Calculated properties

Compound	Symmetry	Method	Magnetic moment per atom [μ_B/atom]
orthorhombic K₂SeS₂	Cmc2₁	r2SCAN+rVV10	0.0
monoclinic YReC	C2/m	r2SCAN+rVV10	0.0
Sr2Ag3Ge5	P-4m2	DFT-r2SCAN	0.0
NbSbO4	Cc	DFT-r2SCAN	0.0
trigonal Sr₂LaP₂H	P3̄m1	DFT-HSE06	0.0
hexagonal CsTlO(CO₃)	P6̄	DFT-r2SCAN	0.0
β-SrCN₂	-	r2SCAN+rVV10	0.0
CaPaNi2P2	P-3m1	DFT-r2SCAN	0.0
orthorhombic CaAg₂	Imma	DFT-r2SCAN	0.0
ThBiSb	I4/mmm	DFT-r2SCAN	0.0
Ti6CuAl	Pm-3	DFT-r2SCAN	0.1
triclinic Na₂Ca(CO₃)₂	P1	DFT-PBEsol	0.0
orthorhombic BaAlH₅	Pna2₁	DFT-r2SCAN	0.0
NaTl2ScF6	Fm-3m	DFT-r2SCAN	0.0
KLaGeSe4	P21	DFT-r2SCAN	0.0
RbBi2F7	Cmm2	PBE0	0.0